DFT results

Q: What does DFT-PBE give for Lu3NbO7 in Cmcm (constrained to the La3NbO7 lattice)?
A: The directionally averaged hole effective mass (harmonic mean) is 1.851 m₀.

Task: estimate the DFT-PBEsol result for Ba2ZrTiO6 in P4/mmm (remark: doubtful).
Answer: me* 0.67 m₀

Task: estimate the DFT-PBEsol result for MoSi2-type Au2Al in I4/mmm (at p = 4 GPa).
Answer: average DOS within approximately ±0.2 eV of the Fermi level 0.234 states/eV per atom and avg. Fermi velocity vF 11.59 10⁵ m/s

Q: What does DFT-r2SCAN give for barium iron tantalate (Ba2FeTaO6) in P4/mmm (-3% strain applied along the [110] axis) (remark: not the ground state)?
A: The average DOS within approximately ±0.2 eV of the Fermi level is 0.156 states/eV per atom, the DOS spin polarization near EF is -70.70 %, the maximum local spin moment is 3.974 Bohr magnetons, the strain energy per atom is 10.75 meV/atom and the uniaxial tensile stress (negative in compression) is -8.351 GPa.

Task: estimate the DFT-PBEsol result for BaHf2O5 in C2/m (+2.25% strain applied along the [010] axis).
Answer: average strain perpendicular to the loading direction -0.728 %

Q: What does SevenNet-0 (machine-learned potential) give for B1 carborundum?
A: The relative energy E_rel (reference: R3m structure) is 737.2 meV/atom.

Task: estimate the DFT-PBE result for Ge3S2Te in P-3m1.
Answer: theoretical E_gap 0.19 eV

Q: What does DFT-PBEsol give for Zr2V2WRe in C2/m?
A: The minimum optical phonon frequency ω_min at the Γ point (imaginary modes negative) is 144.8 cm^-1.